crystal, system, functional, remark, segregation energy from its most stable site in bulk Cu (negative if bound) (most stable site) [eV]
Ta impurity at the (111) Σ7 twist grain boundary in fcc Cu, solute concentration per unit boundary area: 0.86 nm⁻², r2SCAN, this method missed its lab check, -0.34